First-principles data

Within r²SCAN, interstitial Zn in amorphous Ti37Al27C36 (seeded in the largest open-volume sites and relaxed, site-averaged) (remark: a learned potential made the glass) is found to have a magnetic moment of Zn at the saddle point of the lowest-barrier hop of 0.0 Bohr magnetons and a Zn nearest-neighbor distance in the transition state of the easiest hop of 2.28 angstrom.